monoclinic MoW$_{4}$Ge$_{5}$Si$_{5}$ [Cm] / HSEsol / density of states within about 0.4 eV of the Fermi level: 0.098 states/eV per atom
triclinic Ga$_{2}$In$_{4}$N$_{5}$As [P1], silicon dopant on a gallium site (4-fold site), 1 out of 4 / LDA / density of states within about 0.4 eV of the Fermi level: 0.137 states/eV per atom
orthorhombic tin germanide Sn$_{3}$Ge$_{7}$ [Imm2], neutral germanium monovacancy (site 3 of 7), cell size N$_{atoms}$ = 30 / HSE06 / density of states within about 0.4 eV of the Fermi level: 0.180 states/eV per atom
orthorhombic tantalum molybdenum selenide TaMo$_{3}$Se$_{8}$ [Pmm2], phosphorus dopant on a selenium site (site 3 of 4), 1 out of 16 / r2SCAN (remark: doubtful: the cells may differ in a second way, such as a distortion that only some of them made, so their differences needn't come from the stated change) / density of states within about 0.4 eV of the Fermi level: 0.373 states/eV per atom
In5AlN5As [P1], neutral O interstitial, 24-atom cell / r2SCAN / density of states within about 0.4 eV of the Fermi level: 0.056 states/eV per atom
Sc3Hf5N8 [R-3m] / mBEEF / density of states within about 0.4 eV of the Fermi level: 0.249 states/eV per atom
orthorhombic Ni$_{3}$CoGeSi$_{3}$ [Pmm2] / PBEsol / density of states within about 0.4 eV of the Fermi level: 0.247 states/eV per atom
monoclinic Al$_{2}$InNAs$_{2}$ [Cm], sulfur dopant on a nitrogen site, 1 out of 6 / r2SCAN+rVV10 / density of states within about 0.4 eV of the Fermi level: 0.092 states/eV per atom
tetragonal Pd$_{4}$Sr$_{2}$GeAs$_{3}$ [P$\bar{4}$m2], neutral palladium monovacancy (site 1 of 3), cell size N$_{atoms}$ = 30 / r2SCAN+SOC / density of states within about 0.4 eV of the Fermi level: 0.504 states/eV per atom
monoclinic Zr-V-Mn-Fe compound ZrV$_{6}$MnFe [Cm] / PBEsol / density of states within about 0.4 eV of the Fermi level: 1.030 states/eV per atom / shear modulus (Hill average): 51.11 GPa / Young's modulus (Hill average): 141.1 GPa / highest zone-centre vibration of the computed cell: 306.6 cm⁻¹ / energy of mixing from ZrV6Mn2 and ZrV6Fe2 in the C2/m structure: -1.272 meV/atom / Poisson's ratio (Hill average): 0.381
Sc10In3Sb3 [P-62m], neutral In vacancy, 32-atom cell / rMS-RPBEl / density of states within about 0.4 eV of the Fermi level: 0.850 states/eV per atom
TaPtSi [Pnma] / AM05 / density of states within about 0.4 eV of the Fermi level: 0.518 states/eV per atom
tetragonal Sc$_{2}$AsSb [P4/mmm] / MGGAC / density of states within about 0.4 eV of the Fermi level: 0.105 states/eV per atom
FePt2Ga [I4/mmm] / r2SCAN / density of states within about 0.4 eV of the Fermi level: 0.450 states/eV per atom / spin polarisation near the Fermi level: -53.34 % / largest spin moment on one atom: 3.253 μB
cubic rhodium nickel germanide Rh$_{2}$NiGe [Fm$\bar{3}$m], neutral germanium-on-rhodium antisite, cell size N$_{atoms}$ = 32 / r2SCAN+rVV10 / density of states within about 0.4 eV of the Fermi level: 0.792 states/eV per atom / spin polarisation near the Fermi level: -47.76 % / net spin moment of the cell: 7.773 μB / largest spin moment on one atom: 0.730 μB
TaWCo4 [P-3m1] / AM05 / density of states within about 0.4 eV of the Fermi level: 1.466 states/eV per atom
ScZnVO4 [Imma], neutral Sc-on-V antisite, 28-atom cell / r2SCAN (remark: doubtful: the cells may be in different spin or electronic states, so their differences needn't come from the stated change) / density of states within about 0.4 eV of the Fermi level: 0.087 states/eV per atom
CoNi2Sn4 [R-3m] / HISS / density of states within about 0.4 eV of the Fermi level: 0.333 states/eV per atom
monoclinic hafnium molybdenum germanide Hf$_{2}$Mo$_{3}$Ge$_{4}$ [P2$_{1}$/c], arsenic dopant on a germanium site (next to 1 Ge, 3 Hf and 5 Mo), 1 out of 16 / HSE06 / density of states within about 0.4 eV of the Fermi level: 0.492 states/eV per atom
hexagonal Pd-Ni compound Pd$_{3}$Ni$_{7}$ [P$\bar{6}$m2], silver dopant on a nickel site (site 2 of 4), Ag doping level: 14.3% / LDA (VWN) / density of states within about 0.4 eV of the Fermi level: 1.571 states/eV per atom / spin polarisation near the Fermi level: -51.91 % / net spin moment of the cell: 4.252 μB / largest spin moment on one atom: 0.751 μB
hexagonal Zr-Co-Sn compound Zr$_{6}$CoSn$_{2}$ [P$\bar{6}$2m], neutral zirconium monovacancy (13-fold site), cell size N$_{atoms}$ = 27 / r2SCAN / density of states within about 0.4 eV of the Fermi level: 0.928 states/eV per atom
tetragonal Ta-Nb-Mn-In compound Ta$_{5}$Nb$_{3}$Mn$_{4}$In$_{4}$ [I4mm] / GAM / density of states within about 0.4 eV of the Fermi level: 0.810 states/eV per atom
rhombohedral strontium chromium oxide Sr$_{3}$Cr$_{2}$O$_{8}$ [R$\bar{3}$m] / HLE17 / density of states within about 0.4 eV of the Fermi level: 0.389 states/eV per atom / spin polarisation near the Fermi level: 100 % / largest spin moment on one atom: 1.109 μB
hexagonal NbN (niobium nitride) [P$\bar{6}$2m], neutral interstitial nitrogen, cell size N$_{atoms}$ = 36 / LDA / density of states within about 0.4 eV of the Fermi level: 0.117 states/eV per atom
trigonal scandium ruthenium telluride Sc$_{6}$RuTe$_{2}$ [P31m], selenium dopant on a tellurium site, 1 out of 6 / r2SCAN / density of states within about 0.4 eV of the Fermi level: 0.865 states/eV per atom
monoclinic Sr-Ag-Ga compound SrAg$_{8}$Ga$_{4}$ [C2/m], neutral gallium monovacancy, cell size N$_{atoms}$ = 26 / HSE12s / density of states within about 0.4 eV of the Fermi level: 0.287 states/eV per atom
tetragonal La-Ag-Al compound La$_{12}$AgAl$_{3}$ [P4/mmm] / mTASK / density of states within about 0.4 eV of the Fermi level: 0.999 states/eV per atom
tetragonal manganese germanide MnGe$_{2}$ [I4/mcm] / vdW-DF2 / density of states within about 0.4 eV of the Fermi level: 0.733 states/eV per atom / spin polarisation near the Fermi level: 17.15 % / largest spin moment on one atom: 1.292 μB
Mg3AuN [Pm-3m] / vdW-DF2 / density of states within about 0.4 eV of the Fermi level: 0.327 states/eV per atom
BaMg2AgIn [I4mm], Zn substituting for Ag, 20% Zn / PBEsol / density of states within about 0.4 eV of the Fermi level: 0.715 states/eV per atom
trigonal Ti-Cu-Al compound Ti$_{2}$CuAl [P3m1] / r2SCAN / density of states within about 0.4 eV of the Fermi level: 0.859 states/eV per atom
trigonal Fe-Co-Pd compound FeCo$_{7}$Pd$_{4}$ [P3m1], zinc dopant on a cobalt site (site 1 of 7), Zn doping level: 14.3% / HSE06 / density of states within about 0.4 eV of the Fermi level: 0.348 states/eV per atom / spin polarisation near the Fermi level: -33.17 % / net spin moment of the cell: 16.38 μB / largest spin moment on one atom: 3.300 μB